{"compound": "orthorhombic ordered Mg0.25Zn0.75Se0.75Te0.25", "space_group": "No. 38", "method": "PBEsol", "reciprocal of the direction-averaged inverse hole effective mass [m_0]": 0.260}